Relaxed structures from a DFT study of these cases:
- a 2-atom W cluster on bare α-MoO3(010)
- a single W adatom on bare α-MoO3(010)
- a 3-atom W cluster on bare α-MoO3(010)
- a 4-atom W cluster on bare α-MoO3(010)
- a 5-atom W cluster on bare α-MoO3(010)
- a 6-atom W cluster on bare α-MoO3(010)

They can include metastable forms and reference structures, such as a clean host or a free molecule. Learned potentials proposed many of the starting structures, and made any amorphous part.

A slab (Mo18O54W2, net moment 4 μB), relaxed in r2SCAN+rVV10 with the first 27 atoms held:
74
Lattice="11.0355 0 0 0 11.7096 0 0 0 24.7" pbc="T T F"
O 2.754 3.767 2
O 6.432 3.767 2
O 10.111 3.767 2
O 2.754 7.671 2
O 6.432 7.671 2
O 10.111 7.671 2
O 2.754 11.574 2
O 6.432 11.574 2
O 10.111 11.574 2
Mo 2.754 3.602 3.657
Mo 6.432 3.602 3.657
Mo 10.111 3.602 3.657
Mo 2.754 7.505 3.657
Mo 6.432 7.505 3.657
Mo 10.111 7.505 3.657
Mo 2.754 11.408 3.657
Mo 6.432 11.408 3.657
Mo 10.111 11.408 3.657
O 2.754 1.868 3.876
O 6.432 1.868 3.876
O 10.111 1.868 3.876
O 2.754 5.771 3.876
O 6.432 5.771 3.876
O 10.111 5.771 3.876
O 2.754 9.674 3.876
O 6.432 9.674 3.876
O 10.111 9.674 3.876
O 4.605 3.842 4.171
O 0.913 7.717 4.232
O 8.264 7.742 4.238
O 4.597 7.755 4.236
O 0.931 11.65 4.156
O 8.251 3.967 4.305
O 4.644 11.657 4.274
O 0.921 3.787 4.358
O 8.223 11.64 4.356
O 10.152 11.666 5.887
O 8.321 2.071 6.011
O 10.088 3.886 6.032
O 2.848 3.639 6.084
O 6.297 3.613 6.066
O 2.743 7.776 6.078
O 6.434 7.819 6.08
O 10.09 7.801 6.125
O 2.668 0.129 6.212
O 0.934 9.76 6.317
Mo 0.999 4.059 6.367
Mo 8.165 4.224 6.357
O 4.613 5.816 6.369
Mo 8.257 11.655 6.413
O 4.526 9.781 6.511
O 8.204 9.825 6.533
Mo 4.586 7.87 6.628
Mo 4.531 4.084 6.713
O 0.965 5.812 6.671
O 8.248 5.927 6.706
Mo 0.921 7.89 6.661
Mo 8.26 7.947 6.729
Mo 0.83 11.568 6.687
O 4.864 1.757 6.822
O 0.433 1.995 6.862
Mo 4.342 11.516 7.098
W 6.761 1.742 7.167
O 6.358 11.603 7.491
W 9.736 2.589 7.587
O 7.729 3.247 8.05
O 8.802 0.883 8.06
O 4.515 7.741 8.282
O 0.955 7.988 8.319
O 0.724 11.448 8.344
O 4.48 4.045 8.384
O 8.215 7.941 8.389
O 3.821 11.358 8.662
O 10.304 3.548 8.875

A slab (Mo18O54W2, net moment 2 μB), relaxed in r2SCAN+rVV10 with the first 27 atoms held:
74
Lattice="11.0355 0 0 0 11.7096 0 0 0 24.7" pbc="T T F"
O 2.754 3.767 2
O 6.432 3.767 2
O 10.111 3.767 2
O 2.754 7.671 2
O 6.432 7.671 2
O 10.111 7.671 2
O 2.754 11.574 2
O 6.432 11.574 2
O 10.111 11.574 2
Mo 2.754 3.602 3.657
Mo 6.432 3.602 3.657
Mo 10.111 3.602 3.657
Mo 2.754 7.505 3.657
Mo 6.432 7.505 3.657
Mo 10.111 7.505 3.657
Mo 2.754 11.408 3.657
Mo 6.432 11.408 3.657
Mo 10.111 11.408 3.657
O 2.754 1.868 3.876
O 6.432 1.868 3.876
O 10.111 1.868 3.876
O 2.754 5.771 3.876
O 6.432 5.771 3.876
O 10.111 5.771 3.876
O 2.754 9.674 3.876
O 6.432 9.674 3.876
O 10.111 9.674 3.876
O 0.95 11.638 4.049
O 4.577 3.834 4.092
O 0.912 7.732 4.24
O 4.595 7.776 4.221
O 8.262 3.88 4.345
O 8.268 7.737 4.257
O 8.258 11.574 4.336
O 0.909 3.788 4.385
O 4.608 11.679 4.407
O 10.295 11.637 5.879
O 6.191 3.764 5.998
O 2.642 0.204 6.106
O 10.067 3.812 6.125
O 10.095 7.729 6.147
O 2.762 7.859 6.09
O 6.41 7.879 6.138
O 6.524 0.043 6.157
O 8.288 1.896 6.164
O 2.891 3.615 6.153
Mo 1 4.042 6.38
Mo 8.087 4.009 6.402
O 4.537 5.929 6.389
O 0.957 9.776 6.44
Mo 8.482 11.481 6.389
Mo 4.527 11.671 6.364
O 1.008 5.793 6.655
O 8.153 5.758 6.678
Mo 0.906 7.894 6.69
Mo 4.571 7.92 6.718
O 8.349 9.767 6.733
Mo 4.553 4.203 6.768
Mo 8.251 7.744 6.774
O 4.516 9.926 6.759
Mo 0.943 11.592 6.838
O 0.503 1.991 6.962
O 4.964 1.594 7.289
W 9.764 2.484 7.642
W 6.897 1.293 7.723
O 9.158 0.683 8.074
O 7.573 3.083 8.137
O 4.603 4.171 8.436
O 8.222 7.746 8.428
O 4.579 7.757 8.367
O 0.936 7.905 8.35
O 1.01 11.475 8.496
O 10.182 3.392 9.017
O 6.673 0.384 9.131

A slab (Mo18O54W3, net moment 2 μB), relaxed in r2SCAN+rVV10 with the first 27 atoms held:
75
Lattice="11.0355 0 0 0 11.7096 0 0 0 24.7" pbc="T T F"
O 2.754 3.767 2
O 6.432 3.767 2
O 10.111 3.767 2
O 2.754 7.671 2
O 6.432 7.671 2
O 10.111 7.671 2
O 2.754 11.574 2
O 6.432 11.574 2
O 10.111 11.574 2
Mo 2.754 3.602 3.657
Mo 6.432 3.602 3.657
Mo 10.111 3.602 3.657
Mo 2.754 7.505 3.657
Mo 6.432 7.505 3.657
Mo 10.111 7.505 3.657
Mo 2.754 11.408 3.657
Mo 6.432 11.408 3.657
Mo 10.111 11.408 3.657
O 2.754 1.868 3.876
O 6.432 1.868 3.876
O 10.111 1.868 3.876
O 2.754 5.771 3.876
O 6.432 5.771 3.876
O 10.111 5.771 3.876
O 2.754 9.674 3.876
O 6.432 9.674 3.876
O 10.111 9.674 3.876
O 0.918 11.59 4.156
O 8.267 3.913 4.311
O 0.91 7.694 4.258
O 4.611 7.728 4.26
O 8.273 7.761 4.272
O 0.907 3.76 4.376
O 4.571 3.792 4.42
O 8.204 11.616 4.406
O 4.686 11.665 4.42
O 2.654 0.126 5.796
O 10.208 11.516 5.851
O 8.394 2.096 6.128
O 2.842 7.737 6.059
O 6.427 7.892 6.104
O 10.115 7.901 6.21
Mo 1.289 4.009 6.314
Mo 8.315 4.37 6.294
O 6.472 3.793 6.379
Mo 3.94 3.932 6.393
O 8.283 6.06 6.419
O 1.136 9.616 6.45
Mo 8.463 0.169 6.538
O 1.107 5.791 6.525
Mo 0.951 11.402 6.461
Mo 4.435 0.148 6.574
O 10.189 3.884 6.626
Mo 4.592 8.11 6.64
O 4.526 9.896 6.587
O 0.484 1.829 6.683
O 4.802 2.171 6.731
Mo 0.959 7.713 6.7
Mo 8.284 8.15 6.703
O 4.343 5.533 6.771
O 8.264 9.977 6.759
O 6.455 0.421 6.981
W 6.654 2.253 7.601
O 2.452 3.212 7.674
W 9.818 2.251 7.754
O 8.249 3.534 8.1
W 1.743 1.325 8.242
O 3.365 0.587 8.347
O 4.594 7.819 8.284
O 8.242 7.842 8.34
O 0.577 11.473 8.312
O 8.321 1.123 8.373
O 1.012 7.744 8.36
O 10.979 2.265 9.118
O 5.961 2.497 9.123

A slab (Mo18O54W4, net moment 4 μB), relaxed in r2SCAN+rVV10 with the first 27 atoms held:
76
Lattice="11.0355 0 0 0 11.7096 0 0 0 24.7" pbc="T T F"
O 2.754 3.767 2
O 6.432 3.767 2
O 10.111 3.767 2
O 2.754 7.671 2
O 6.432 7.671 2
O 10.111 7.671 2
O 2.754 11.574 2
O 6.432 11.574 2
O 10.111 11.574 2
Mo 2.754 3.602 3.657
Mo 6.432 3.602 3.657
Mo 10.111 3.602 3.657
Mo 2.754 7.505 3.657
Mo 6.432 7.505 3.657
Mo 10.111 7.505 3.657
Mo 2.754 11.408 3.657
Mo 6.432 11.408 3.657
Mo 10.111 11.408 3.657
O 2.754 1.868 3.876
O 6.432 1.868 3.876
O 10.111 1.868 3.876
O 2.754 5.771 3.876
O 6.432 5.771 3.876
O 10.111 5.771 3.876
O 2.754 9.674 3.876
O 6.432 9.674 3.876
O 10.111 9.674 3.876
O 0.906 3.801 3.962
O 4.624 7.704 4.136
O 4.603 11.609 4.189
O 8.22 3.802 4.308
O 0.857 11.596 4.291
O 8.29 7.794 4.401
O 8.303 11.611 4.392
O 4.636 3.839 4.462
O 0.878 7.668 4.494
O 2.565 4.052 5.843
O 6.415 0.035 6.014
O 2.931 7.591 6.048
O 10.416 3.772 6.117
O 8.079 5.861 6.12
O 2.821 11.599 6.132
Mo 1.026 7.803 6.424
Mo 8.245 7.952 6.446
Mo 8.288 11.625 6.365
O 8.482 1.913 6.47
O 6.297 7.513 6.524
O 4.673 9.705 6.532
O 4.446 2.007 6.632
O 6.258 3.95 6.639
Mo 8.376 3.918 6.612
O 8.274 9.742 6.59
Mo 4.173 3.759 6.702
Mo 4.658 11.687 6.727
O 10.111 7.572 6.81
O 10.289 0.197 6.908
O 1.064 9.566 6.863
Mo 4.467 7.977 6.97
O 1.105 1.92 7.086
Mo 1.223 11.497 7.144
O 4.812 5.714 7.208
W 10.247 2.169 7.325
Mo 1.13 4.032 7.336
W 6.73 5.64 7.503
O 0.907 6.199 7.544
O 3.126 3.862 8.142
O 8.148 7.097 8.244
O 4.823 11.673 8.386
W 10.085 6.385 8.464
O 4.141 8.068 8.611
O 1.533 11.419 8.77
W 8.791 4.092 8.915
O 10.718 4.574 8.888
O 9.706 2.246 9.058
O 7.051 4.958 9.224
O 10.385 7.181 9.918

A slab (Mo18O54W6, net moment 2 μB), relaxed in r2SCAN+rVV10 with the first 27 atoms held:
78
Lattice="11.0355 0 0 0 11.7096 0 0 0 24.7" pbc="T T F"
O 2.754 3.767 2
O 6.432 3.767 2
O 10.111 3.767 2
O 2.754 7.671 2
O 6.432 7.671 2
O 10.111 7.671 2
O 2.754 11.574 2
O 6.432 11.574 2
O 10.111 11.574 2
Mo 2.754 3.602 3.657
Mo 6.432 3.602 3.657
Mo 10.111 3.602 3.657
Mo 2.754 7.505 3.657
Mo 6.432 7.505 3.657
Mo 10.111 7.505 3.657
Mo 2.754 11.408 3.657
Mo 6.432 11.408 3.657
Mo 10.111 11.408 3.657
O 2.754 1.868 3.876
O 6.432 1.868 3.876
O 10.111 1.868 3.876
O 2.754 5.771 3.876
O 6.432 5.771 3.876
O 10.111 5.771 3.876
O 2.754 9.674 3.876
O 6.432 9.674 3.876
O 10.111 9.674 3.876
O 4.605 3.864 4.106
O 8.254 7.713 4.131
O 8.256 11.59 4.211
O 0.918 3.78 4.276
O 0.952 7.816 4.332
O 4.553 7.787 4.281
O 8.288 3.833 4.363
O 1 11.551 4.444
O 4.511 11.674 4.38
O 10.088 0.1 5.789
O 10.036 7.689 5.939
O 6.407 11.473 5.901
O 2.962 3.76 5.97
O 6.354 4.055 5.97
O 10.13 4.079 6.037
O 1.156 5.856 6.073
O 6.444 7.681 6.19
O 7.817 1.807 6.332
O 8.358 9.571 6.322
O 0.916 1.837 6.401
O 4.722 1.944 6.364
Mo 1.114 3.963 6.358
O 2.715 7.963 6.443
Mo 8.233 11.386 6.436
Mo 4.615 0.206 6.498
W 9.948 1.971 6.533
O 4.461 5.965 6.52
Mo 8.192 3.863 6.551
Mo 0.815 7.599 6.563
Mo 4.632 4.218 6.65
O 4.651 9.863 6.662
Mo 0.882 11.383 6.679
Mo 8.259 7.769 6.811
Mo 4.588 8.052 6.787
O 2.738 11.641 6.772
O 0.688 9.631 6.871
O 8.662 5.774 7.095
W 10.444 5.056 7.806
W 7.137 1.196 8.129
O 0.073 6.822 8.177
O 4.639 3.912 8.305
O 5.48 0.54 8.406
W 0.726 2.538 8.356
O 7.466 3.209 8.369
O 1.317 4.381 8.424
O 4.725 7.856 8.436
O 8.239 8.022 8.459
O 8.099 11.209 8.529
W 9.834 0.483 8.576
O 0.788 0.475 8.651
W 9.293 2.909 9.036

A slab (Mo18O54W6, net moment 2 μB), relaxed in PBEsol with the first 27 atoms held:
78
Lattice="11.0355 0 0 0 11.7096 0 0 0 24.7" pbc="T T F"
O 2.754 3.767 2
O 6.432 3.767 2
O 10.111 3.767 2
O 2.754 7.671 2
O 6.432 7.671 2
O 10.111 7.671 2
O 2.754 11.574 2
O 6.432 11.574 2
O 10.111 11.574 2
Mo 2.754 3.602 3.657
Mo 6.432 3.602 3.657
Mo 10.111 3.602 3.657
Mo 2.754 7.505 3.657
Mo 6.432 7.505 3.657
Mo 10.111 7.505 3.657
Mo 2.754 11.408 3.657
Mo 6.432 11.408 3.657
Mo 10.111 11.408 3.657
O 2.754 1.868 3.876
O 6.432 1.868 3.876
O 10.111 1.868 3.876
O 2.754 5.771 3.876
O 6.432 5.771 3.876
O 10.111 5.771 3.876
O 2.754 9.674 3.876
O 6.432 9.674 3.876
O 10.111 9.674 3.876
O 4.6 3.821 4.084
O 8.255 7.695 4.131
O 8.258 11.583 4.217
O 0.922 3.752 4.283
O 4.543 7.751 4.312
O 8.3 3.828 4.39
O 0.956 7.784 4.387
O 4.495 11.654 4.388
O 0.992 11.535 4.486
O 10.068 0.09 5.8
O 6.344 11.372 5.844
O 10.04 7.731 5.929
O 6.377 4.123 5.958
O 10.173 4.152 5.984
O 3.045 3.58 6.144
O 1.139 5.789 6.128
O 7.88 1.852 6.218
O 6.472 7.665 6.22
O 0.961 1.785 6.389
W 9.981 2.007 6.421
Mo 1.157 3.878 6.354
O 8.312 9.617 6.397
Mo 8.164 11.456 6.397
Mo 8.216 3.898 6.484
O 4.464 5.866 6.509
Mo 0.829 7.58 6.558
O 2.663 7.854 6.557
O 4.594 9.733 6.723
Mo 0.882 11.399 6.661
Mo 4.7 4.106 6.817
Mo 4.604 7.825 6.814
Mo 8.272 7.804 6.768
O 0.741 9.635 6.842
Mo 4.659 11.586 6.757
O 2.802 11.693 6.853
O 5.271 1.907 6.964
O 8.643 5.762 6.985
W 10.463 5.035 7.734
W 6.886 1.278 7.977
O 0.031 6.835 8.139
O 7.386 3.253 8.236
W 0.638 2.492 8.34
O 5.442 0.041 8.447
O 1.261 4.345 8.412
O 8.297 7.941 8.437
W 9.685 0.503 8.49
O 4.709 4.099 8.496
O 4.791 7.686 8.465
O 7.963 11.3 8.479
O 0.664 0.458 8.645
W 9.172 2.874 8.914

A slab (Mo18O54W6, net moment 1 μB), relaxed in rev-vdW-DF2 with the first 27 atoms held:
78
Lattice="11.0355 0 0 0 11.7096 0 0 0 24.7" pbc="T T F"
O 2.754 3.767 2
O 6.432 3.767 2
O 10.111 3.767 2
O 2.754 7.671 2
O 6.432 7.671 2
O 10.111 7.671 2
O 2.754 11.574 2
O 6.432 11.574 2
O 10.111 11.574 2
Mo 2.754 3.602 3.657
Mo 6.432 3.602 3.657
Mo 10.111 3.602 3.657
Mo 2.754 7.505 3.657
Mo 6.432 7.505 3.657
Mo 10.111 7.505 3.657
Mo 2.754 11.408 3.657
Mo 6.432 11.408 3.657
Mo 10.111 11.408 3.657
O 2.754 1.868 3.876
O 6.432 1.868 3.876
O 10.111 1.868 3.876
O 2.754 5.771 3.876
O 6.432 5.771 3.876
O 10.111 5.771 3.876
O 2.754 9.674 3.876
O 6.432 9.674 3.876
O 10.111 9.674 3.876
O 4.604 3.836 4.104
O 8.254 7.693 4.144
O 8.26 11.571 4.23
O 0.907 3.761 4.315
O 4.545 7.763 4.33
O 0.956 7.807 4.399
O 4.508 11.646 4.44
O 8.302 3.814 4.453
O 1 11.539 4.477
O 10.084 0.121 5.82
O 6.42 11.445 5.92
O 2.963 3.735 6.023
O 6.343 4.05 6.012
O 10.022 7.627 5.991
O 10.132 4.18 6.105
O 1.201 5.852 6.094
O 6.465 7.678 6.303
O 8.383 9.546 6.349
O 7.824 1.807 6.36
Mo 1.114 3.971 6.394
Mo 4.618 0.11 6.55
O 0.928 1.835 6.455
O 4.72 1.896 6.473
Mo 8.242 11.371 6.452
W 9.957 1.99 6.582
Mo 8.189 3.88 6.587
O 4.465 5.943 6.622
Mo 0.827 7.603 6.612
O 2.685 7.948 6.641
Mo 4.63 4.163 6.748
Mo 0.9 11.409 6.663
O 4.655 9.853 6.765
O 2.747 11.631 6.81
Mo 8.271 7.753 6.87
Mo 4.599 7.978 6.917
O 0.675 9.634 6.855
O 8.597 5.738 7.192
W 10.453 5.024 7.903
W 7.096 1.164 8.147
O 0.105 6.844 8.213
O 7.421 3.192 8.382
O 4.632 3.886 8.418
O 5.462 0.45 8.479
W 0.686 2.566 8.453
O 1.329 4.406 8.472
O 8.317 8.025 8.53
O 4.76 7.834 8.576
O 8.076 11.175 8.551
W 9.811 0.445 8.652
O 0.744 0.462 8.723
W 9.241 2.833 9.066
